Calculated properties

Formula	Space group	Case	Functional	Remark	Result	experimental value
LiICl2	R-3m	at 1.5 gigapascals	HSE06@PBE	-	calculated smallest direct gap 2.915 eV	-
ordered AlSb0.25P0.25As0.5	Pm	+1.5% uniaxial strain parallel to [001]	GFN1-xTB (tight binding)	-	energy relative to the unstrained cell 1.095 meV/atom; uniaxial stress, positive in tension 1.061 GPa	-
ordered Hf0.5Zr0.5GeO4	P2	+1% equibiaxial strain in (100)	GLLB-SC	-	calculated band gap 6.27 eV	-
WSTe	R3m	-0.5% equibiaxial strain in (0001)	PBE+D3(BJ)	-	volume 20.4 Å³/atom	-
Ta3Se2S4	-	free-standing 2D crystal	DFT-PBEsol	doubtful: it includes the strain energy of another functional's geometry	formation energy -1.01 eV/atom	-
TiS2 (titanium disulphide)	P-3m1	in the ZrS2 lattice	HSE03	-	calculated smallest direct gap 0.824 eV	-
GeZr2SiO8	Cmm2	-	PBE+U	-	mean electron effective mass 0.83 m_e	-
CdZnS2	P3m1	-	PBEsol+D3	-	hole mass (harmonic mean over directions) 0.443 m_e	-
WMoSe2Te2	P-6m2	-	SCAN	doubtful: it includes the strain energy of another functional's geometry	formation energy -0.37 eV/atom	-
Ta2Al3C4	P63/mmc	-	DFT (LDA)	-	density of states within about 0.4 eV of the Fermi level 0.134 states/eV per atom	-
Sr2HfSnO6	P4/mmm	-	DFT-PBEsol	-	volume 13.6 Å³/atom	-
Si5C3Ge2	I-4m2	+2.4% uniaxial strain along [001]	DFT-PBEsol	-	mean transverse strain -0.888 %	-
GeTiO4	F-43m	in the GeSiO4 lattice	PBE+U	-	calculated smallest direct gap 5.366 eV	-
CdSnO3 (cadmium metastannate)	Cm	-	PBE+D3(BJ)	doubtful: the gap is so narrow that the bands may be crossed or inverted	calculated band gap 0.04 eV	CdSnO3 (perovskite): band gap 3.0 eV
ordered K0.5Na0.5HS	Pm	-	DFT-PBE	-	formation energy -0.71 eV/atom	-
Ca2SnO4 (dicalcium stannate)	Pbam	-	DFT-PBE	without LO-TO splitting	highest zone-center phonon frequency 580 cm-1	-
K2TaNbO6	R3m	-	PBE0@PBE	-	calculated smallest direct gap 4.761 eV	-
Pt7PdGeSi7	Pm	+1.5% [001] uniaxial strain, lateral dimensions fixed	rev-vdW-DF2	-	density of states within about 0.4 eV of the Fermi level 0.286 states/eV per atom	-
Pt3TeSe5	P31m	+3% uniaxial strain along [11-20]	rev-vdW-DF2	-	lattice constant a 6.650 Å; lattice constant c 4.968 Å; density 9.492 g/cm³; mean distance to the nearest neighbour 2.562 Å; shortest distance from Se to its first shell of neighbours 2.545 Å; longest distance from Se to its first shell of neighbours 2.600 Å	-
ordered SnS0.8Se0.2	Immm	+1% equibiaxial strain in (001)	DFT-PBE	-	lattice constant a 4.205 Å; lattice constant b 5.957 Å; lattice constant c 20.67 Å; density 5.137 g/cm³; mean distance to the nearest neighbour 2.930 Å; shortest distance from Se to its first shell of neighbours 2.979 Å	-
ordered In0.5Ga0.5Se	P3m1	-	rev-vdW-DF2	-	formation energy -0.50 eV/atom	-
ZrSn3S8	R-3m	+1.5% biaxial strain in the (0001) plane, other dimensions held	DFT-PBE	-	energy relative to the unstrained cell 3.057 meV/atom; mean in-plane stress, positive in tension 1.289 GPa	-
ordered Hf0.5Zr0.5SiO4	I-4	+1% uniaxial strain parallel to [001]	DFT-PBE	-	calculated band gap 4.38 eV	-
ordered Hf0.5Ti0.5VSi4	Cm	-	DFT-PBEsol	-	volume 13.8 Å³/atom	-